Calculated properties

Q: What does r2SCAN meta-GGA give for an O atom (bonded to 2 Ga and 1 Zn; 2.93 Å from the defect) at an O vacancy (charge 0; the missing O was bonded to 2 Ga and 1 Zn; nearest metals Ga at 1.5 Å, Ga at 1.7 Å, Zn at 2.5 Å, Ga at 3.5 Å and Ga at 3.8 Å) in amorphous oxide of Ga and Zn in the atomic ratio 1:1 (remark: not checked against measurements; a learned potential made the glass; with the core hole its sign may differ)?
A: The initial-state O 1s core-level binding energy shift relative to the O average in the defect-free film is 0.32 eV and the O 1s BE shift (initial state only, same atom, defective minus pristine) is 0.40 eV.

Task: estimate the r2SCAN meta-GGA result for an O atom (bonded to 2 In and 1 Ga; 3.96 Å from the defect) at an O vacancy (charge 0; the missing O was bonded to 3 Ga; nearest metals Ga at 1.5 Å, Ga at 1.6 Å, Ga at 2.4 Å, In at 3.4 Å and Ga at 3.4 Å) in amorphous oxide of In and Ga in the atomic ratio 1:1 (remark: not checked against measurements; a learned potential made the glass; with the core hole its sign may differ).
Answer: initial-state O 1s core-level binding energy shift relative to the O average in the defect-free film -0.30 eV and O 1s BE shift (initial state only, same atom, defective minus pristine) 0.19 eV

Q: What does r2SCAN meta-GGA give for an O atom (bonded to 3 Ga and 1 Zn; to 2 Ga and 1 Zn without the defect; 2.70 Å from the defect) at interstitial H (charge -1; as a hydroxyl; nearest metals Zn at 2.5 Å, In at 2.6 Å, In at 2.8 Å, In at 2.9 Å and In at 3.3 Å) in amorphous In-Ga-Zn oxide (In:Ga:Zn = 10:1:1) (remark: not checked against measurements; a learned potential made the glass; it may ionize in a larger cell; metals trap two of the electrons, and in HSE06 such forms are almost never as stable as charge +1; without the cell's charged background, about 0.2 eV higher per unit of positive charge; with the core hole its sign may differ)?
A: The initial-state O 1s core-level binding energy shift relative to the O average in the defect-free film is -0.22 eV and the O 1s BE shift (initial state only, same atom, defective minus pristine) is -0.52 eV.

Task: estimate the r2SCAN meta-GGA result for an O atom (bonded to 2 In and 1 Ga; 3.85 Å from the defect) at an O vacancy with one H 4.1 Å away (charge +1; as H on metal; the missing O was bonded to 2 Ga and 1 Zn; the metals nearest to the vacant site are Zn at 2.0 Å, Ga at 2.5 Å, Ga at 3.3 Å, In at 3.6 Å and In at 3.7 Å) in low-density amorphous InGaZnO4 (4.75 g/cm³) (remark: not checked against measurements; a learned potential made the glass; includes a lasting rearrangement of the glass; without the cell's charged background, about 0.2 eV higher per unit of positive charge; with the core hole its sign may differ).
Answer: initial-state O 1s core-level binding energy shift relative to the O average in the defect-free film -0.39 eV and O 1s BE shift (initial state only, same atom, defective minus pristine) 0.06 eV

Task: estimate the r2SCAN meta-GGA result for an O atom (bonded to 2 In, 1 Ga and 1 Zn; 2.65 Å from the defect) at interstitial H (charge -1; as H on metal; nearest metals In at 1.9 Å, In at 2.2 Å, In at 2.7 Å, In at 2.8 Å and Ga at 2.9 Å) in amorphous phase of In-Ga-Zn-O with 3:2:1 cation stoichiometry (remark: not checked against measurements; a learned potential made the glass; usually not the lowest form at this charge; without the cell's charged background, about 0.2 eV higher per unit of positive charge; with the core hole its sign may differ).
Answer: initial-state O 1s core-level binding energy shift relative to the O average in the defect-free film 0.04 eV and O 1s BE shift (initial state only, same atom, defective minus pristine) 0.08 eV

Task: estimate the r2SCAN meta-GGA result for an O atom (bonded to 1 In and 2 Ga; 3.61 Å from the defect) at interstitial H (charge -1; as a hydroxyl; nearest metals Ga at 2.4 Å, Zn at 2.6 Å, In at 2.8 Å, Ga at 3.0 Å and Ga at 3.1 Å) in amorphous phase of In-Ga-Zn-O with 2:3:1 cation stoichiometry (remark: not checked against measurements; a learned potential made the glass; metals trap two of the electrons, and in HSE06 such forms are almost never as stable as charge +1; includes a lasting rearrangement of the glass; without the cell's charged background, about 0.2 eV higher per unit of positive charge; with the core hole its sign may differ).
Answer: initial-state O 1s core-level binding energy shift relative to the O average in the defect-free film 0.18 eV and O 1s BE shift (initial state only, same atom, defective minus pristine) 0.04 eV

Task: estimate the r2SCAN meta-GGA result for an O atom (bonded to 1 Ga and 2 Zn; 3.75 Å from the defect) at interstitial H (charge +1; as a hydroxyl; nearest metals Zn at 2.4 Å, Zn at 2.5 Å, Zn at 2.5 Å, Zn at 2.6 Å and Zn at 2.6 Å) in amorphous oxide of Ga and Zn in the atomic ratio 1:5 (remark: not checked against measurements; a learned potential made the glass; without the cell's charged background, about 0.2 eV higher per unit of positive charge; with the core hole its sign may differ).
Answer: initial-state O 1s core-level binding energy shift relative to the O average in the defect-free film -0.53 eV and O 1s BE shift (initial state only, same atom, defective minus pristine) 0.04 eV

Q: What does r2SCAN meta-GGA give for an O atom (bonded to 4 In; 3.30 Å from the defect) at an O vacancy (charge 0; the missing O was bonded to 3 In and 1 Zn; nearest metals Zn at 1.6 Å, In at 2.0 Å, In at 2.0 Å, In at 2.9 Å and In at 3.1 Å) in amorphous oxide of In and Zn in the atomic ratio 1:1 (remark: not checked against measurements; a learned potential made the glass; with the core hole its sign may differ)?
A: The initial-state O 1s core-level binding energy shift relative to the O average in the defect-free film is 0.27 eV and the O 1s BE shift (initial state only, same atom, defective minus pristine) is 0.02 eV.

Task: estimate the r2SCAN meta-GGA result for an O atom (bonded to 2 In and 1 Ga; to 3 In and 1 Ga without the defect; 2.90 Å from the defect) at an O vacancy holding one H (charge +1; as H on metal; the missing O was bonded to 3 In; nearest metals In at 2.1 Å, In at 2.2 Å, In at 2.2 Å, In at 3.0 Å and In at 3.5 Å) in amorphous In-Ga-Zn oxide (In:Ga:Zn = 4:1:1) (remark: not checked against measurements; a learned potential made the glass; without the cell's charged background, about 0.2 eV higher per unit of positive charge; with the core hole its sign may differ).
Answer: initial-state O 1s core-level binding energy shift relative to the O average in the defect-free film 0.59 eV and O 1s BE shift (initial state only, same atom, defective minus pristine) 0.08 eV

Task: estimate the r2SCAN meta-GGA result for an O atom (bonded to 1 In and 3 Ga; 3.70 Å from the defect) at interstitial H (charge -1; as H on metal; nearest metals Ga at 1.5 Å, Ga at 2.6 Å, Ga at 2.6 Å, In at 2.9 Å and Zn at 3.2 Å) in amorphous phase of In-Ga-Zn-O with 1:4:1 cation stoichiometry (remark: not checked against measurements; a learned potential made the glass; usually not the lowest form at this charge; includes a lasting rearrangement of the glass; without the cell's charged background, about 0.2 eV higher per unit of positive charge; with the core hole its sign may differ).
Answer: initial-state O 1s core-level binding energy shift relative to the O average in the defect-free film 0.22 eV and O 1s BE shift (initial state only, same atom, defective minus pristine) -0.09 eV

Q: What does r2SCAN meta-GGA give for an O atom (bonded to 2 Ga and 1 Zn; 3.88 Å from the defect) at interstitial H (charge -1; as a hydroxyl; nearest metals Ga at 2.3 Å, Zn at 2.3 Å, Zn at 2.6 Å, Zn at 2.7 Å and Zn at 2.8 Å) in amorphous phase of In-Ga-Zn-O with 1:3:6 cation stoichiometry (remark: not checked against measurements; a learned potential made the glass; metals trap two of the electrons, and in HSE06 such forms are almost never as stable as charge +1; without the cell's charged background, about 0.2 eV higher per unit of positive charge; with the core hole its sign may differ)?
A: The initial-state O 1s core-level binding energy shift relative to the O average in the defect-free film is 0.00 eV and the O 1s BE shift (initial state only, same atom, defective minus pristine) is -0.45 eV.

Task: estimate the r2SCAN meta-GGA result for an O atom (neighbours Ga at 1.83 Å (which has 5 O), Ga at 1.92 Å (5 O), Ga at 1.96 Å (5 O); 2.17 Å from the defect) at an O vacancy holding one H (charge +1; as H on metal; the missing O was bonded to 3 Ga; nearest metals Ga at 1.6 Å, Ga at 2.8 Å, Ga at 3.0 Å, Ga at 3.1 Å and Ga at 3.3 Å) in amorphous-phase Ga2O3 (remark: not checked against measurements; a learned potential made the glass; without the cell's charged background, about 0.2 eV higher per unit of positive charge; with the core hole its sign may differ).
Answer: initial-state O 1s core-level binding energy shift relative to the O average in the defect-free film 0.61 eV and O 1s BE shift (initial state only, same atom, defective minus pristine) 0.80 eV

Q: What does r2SCAN meta-GGA give for an O atom (neighbours In at 2.15 Å (which has 5 O), In at 2.16 Å (5 O), In at 2.27 Å (4 O), In at 2.33 Å (6 O); 2.94 Å from the defect) at an O vacancy (charge 0; the missing O was bonded to 3 In; nearest metals In at 1.9 Å, In at 2.0 Å, In at 2.3 Å, In at 2.5 Å and In at 3.4 Å) in amorphous-phase In2O3 (remark: not checked against measurements; a learned potential made the glass; it may ionize in a larger cell; includes a lasting rearrangement of the glass; with the core hole its sign may differ)?
A: The initial-state O 1s core-level binding energy shift relative to the O average in the defect-free film is 0.40 eV and the O 1s BE shift (initial state only, same atom, defective minus pristine) is 0.85 eV.

Q: What does r2SCAN meta-GGA give for an O atom (bonded to 3 In and 1 Zn; 3.00 Å from the defect) (the lower in shift of 2 such) at an O vacancy (charge +2; the missing O was bonded to 1 In and 2 Zn; nearest metals In at 2.2 Å, Zn at 2.3 Å, Zn at 2.5 Å, In at 3.2 Å and In at 3.7 Å) in amorphous oxide of In and Zn in the atomic ratio 5:1 (remark: not checked against measurements; a learned potential made the glass; without the cell's charged background, about 0.2 eV higher per unit of positive charge; with the core hole its sign may differ)?
A: The initial-state O 1s core-level binding energy shift relative to the O average in the defect-free film is 0.39 eV and the O 1s BE shift (initial state only, same atom, defective minus pristine) is 0.10 eV.

Q: What does r2SCAN meta-GGA give for an O atom (bonded to 2 Ga and 1 Zn; 3.66 Å from the defect) at an O vacancy holding one H (charge -1; as H on metal; the missing O was bonded to 3 Ga; nearest metals Ga at 1.6 Å, Ga at 2.1 Å, Ga at 2.2 Å, Zn at 3.2 Å and Ga at 3.6 Å) in amorphous oxide of Ga and Zn in the atomic ratio 5:1 (remark: not checked against measurements; a learned potential made the glass; metals trap two of the electrons; without the cell's charged background, about 0.2 eV higher per unit of positive charge; with the core hole its sign may differ)?
A: The initial-state O 1s core-level binding energy shift relative to the O average in the defect-free film is -0.30 eV and the O 1s BE shift (initial state only, same atom, defective minus pristine) is -0.17 eV.

Q: What does r2SCAN meta-GGA give for an O atom (bonded to 2 In and 1 Ga; 3.26 Å from the defect) at interstitial H (charge +1; as a hydroxyl; nearest metals In at 2.6 Å, In at 2.6 Å, In at 2.6 Å, In at 2.8 Å and In at 3.2 Å) in amorphous oxide of In and Ga in the atomic ratio 3:1 (remark: not checked against measurements; a learned potential made the glass; includes a lasting rearrangement of the glass; without the cell's charged background, about 0.2 eV higher per unit of positive charge; with the core hole its sign may differ)?
A: The initial-state O 1s core-level binding energy shift relative to the O average in the defect-free film is -0.11 eV and the O 1s BE shift (initial state only, same atom, defective minus pristine) is 0.20 eV.

Task: estimate the r2SCAN meta-GGA result for an O atom (bonded to 2 In and 1 Ga; 3.10 Å from the defect) (the lower in shift of 2 such) at an O vacancy holding one H (charge -1; as H on metal; the missing O was bonded to 1 In and 2 Ga; nearest metals Ga at 1.8 Å, In at 2.1 Å, Ga at 2.4 Å, In at 3.0 Å and Ga at 3.6 Å) in amorphous oxide of In and Ga in the atomic ratio 1:2 (remark: not checked against measurements; a learned potential made the glass; it may ionize in a larger cell; metals trap two of the electrons, and in HSE06 such forms are almost never as stable as charge +1; without the cell's charged background, about 0.2 eV higher per unit of positive charge; with the core hole its sign may differ).
Answer: initial-state O 1s core-level binding energy shift relative to the O average in the defect-free film -0.45 eV and O 1s BE shift (initial state only, same atom, defective minus pristine) -0.19 eV

Task: estimate the r2SCAN meta-GGA result for an O atom (bonded to 2 In and 1 Zn; 2.95 Å from the defect) at interstitial H (charge +1; as a hydroxyl; nearest metals Zn at 2.5 Å, Zn at 2.5 Å, Zn at 2.5 Å, Zn at 2.6 Å and Zn at 2.8 Å) in amorphous In-Ga-Zn oxide (In:Ga:Zn = 5:1:6) (remark: not checked against measurements; a learned potential made the glass; includes a lasting rearrangement of the glass; without the cell's charged background, about 0.2 eV higher per unit of positive charge; with the core hole its sign may differ).
Answer: initial-state O 1s core-level binding energy shift relative to the O average in the defect-free film -0.06 eV and O 1s BE shift (initial state only, same atom, defective minus pristine) -0.03 eV

Q: What does r2SCAN meta-GGA give for an O atom (bonded to 3 In and 2 Zn; 3.30 Å from the defect) at an O vacancy (charge +2; the missing O was bonded to 3 In and 1 Zn; nearest metals In at 2.0 Å, Zn at 2.4 Å, In at 2.5 Å, In at 2.6 Å and Zn at 3.2 Å) in amorphous oxide of In and Zn in the atomic ratio 2:1 (remark: not checked against measurements; a learned potential made the glass; without the cell's charged background, about 0.2 eV higher per unit of positive charge; with the core hole its sign may differ)?
A: The initial-state O 1s core-level binding energy shift relative to the O average in the defect-free film is 0.27 eV and the O 1s BE shift (initial state only, same atom, defective minus pristine) is 0.05 eV.

Q: What does r2SCAN meta-GGA give for an O atom (bonded to 1 In, 1 Ga and 1 Zn; 2.92 Å from the defect) at an O vacancy holding two H (charge 0; as two H on metals; the missing O was bonded to 1 In, 1 Ga and 2 Zn; nearest metals Ga at 1.8 Å, Zn at 2.1 Å, In at 2.4 Å, Zn at 2.6 Å and Ga at 3.3 Å) in amorphous phase of In-Ga-Zn-O with 1:1:4 cation stoichiometry (remark: not checked against measurements; a learned potential made the glass; with the core hole its sign may differ)?
A: The initial-state O 1s core-level binding energy shift relative to the O average in the defect-free film is -0.26 eV and the O 1s BE shift (initial state only, same atom, defective minus pristine) is -0.01 eV.

Task: estimate the r2SCAN meta-GGA result for an O atom (bonded to 2 In and 1 Ga; 3.40 Å from the defect) at interstitial H (charge +1; as a hydroxyl; nearest metals In at 2.5 Å, In at 2.6 Å, In at 2.8 Å, Ga at 2.8 Å and In at 3.1 Å) in amorphous oxide of In and Ga in the atomic ratio 2:1 (remark: not checked against measurements; a learned potential made the glass; without the cell's charged background, about 0.2 eV higher per unit of positive charge; with the core hole its sign may differ).
Answer: initial-state O 1s core-level binding energy shift relative to the O average in the defect-free film 0.10 eV and O 1s BE shift (initial state only, same atom, defective minus pristine) 0.18 eV

Task: estimate the r2SCAN meta-GGA result for an O atom (bonded to 3 In; 2.09 Å from the defect) at interstitial H (charge +1; as a hydroxyl; nearest metals Zn at 2.5 Å, Zn at 2.6 Å, In at 2.8 Å, In at 2.8 Å and In at 3.2 Å) in amorphous phase of In-Ga-Zn-O with 2:1:2 cation stoichiometry (remark: not checked against measurements; a learned potential made the glass; includes a lasting rearrangement of the glass; without the cell's charged background, about 0.2 eV higher per unit of positive charge; with the core hole its sign may differ).
Answer: initial-state O 1s core-level binding energy shift relative to the O average in the defect-free film -0.08 eV and O 1s BE shift (initial state only, same atom, defective minus pristine) 0.30 eV

Q: What does r2SCAN meta-GGA give for an O atom (bonded to 3 In and 1 Zn; 3.49 Å from the defect) at interstitial H (charge -1; as a hydroxyl; nearest metals Zn at 2.2 Å, Zn at 2.2 Å, Zn at 2.6 Å, In at 2.7 Å and In at 2.9 Å) in amorphous oxide of In and Zn in the atomic ratio 1:2 (remark: not checked against measurements; a learned potential made the glass; it may ionize in a larger cell; metals trap two of the electrons, and in HSE06 such forms are almost never as stable as charge +1; without the cell's charged background, about 0.2 eV higher per unit of positive charge; with the core hole its sign may differ)?
A: The initial-state O 1s core-level binding energy shift relative to the O average in the defect-free film is -0.12 eV and the O 1s BE shift (initial state only, same atom, defective minus pristine) is -0.11 eV.

Q: What does r2SCAN meta-GGA give for an O atom (bonded to 3 Ga; 3.82 Å from the defect) at interstitial H (charge -1; as H on metal; nearest metals Ga at 1.6 Å, Zn at 1.8 Å, Ga at 3.0 Å, Ga at 3.1 Å and Ga at 3.2 Å) in amorphous oxide of Ga and Zn in the atomic ratio 2:1 (remark: not checked against measurements; a learned potential made the glass; usually not the lowest form at this charge; includes a lasting rearrangement of the glass; without the cell's charged background, about 0.2 eV higher per unit of positive charge; with the core hole its sign may differ)?
A: The initial-state O 1s core-level binding energy shift relative to the O average in the defect-free film is 0.03 eV and the O 1s BE shift (initial state only, same atom, defective minus pristine) is -0.42 eV.